Computed values

Calculations on a surface O atom (bonded to 2 H and 2 La; donating 2 H bonds to O; 0.3 Å above the adsorbate-free surface's top heavy atom) beside intact adsorbed hexafluoroacetylacetone (enol) on hydroxylated hexagonal La2O3(0001) (10.0 OH/nm²) (coverage 0.83 per nm²) with r2SCAN on r2SCAN+rVV10 geometries (remark: one of several forms of this termination; the surface is metastable, as it has a lower form; a bond of the surface opens; a little less sure, as it converged slowly) yield a net Bader charge of the core-ionized oxygen atom, core-hole charge included of -0.88 e.